PBE gives cubic Sr$_2$HfZrO$_6$ (space group #225) a calculated band gap of 3.50 eV.

HSE06 gives Ge2ZrTiO6 (space group Amm2) a calculated band gap of 2.56 eV.